AuNiO2 [P6_3/mmc], uniaxial strain ε = +3% along [1-100]; PBEsol; calculated energy gap 0.0 eV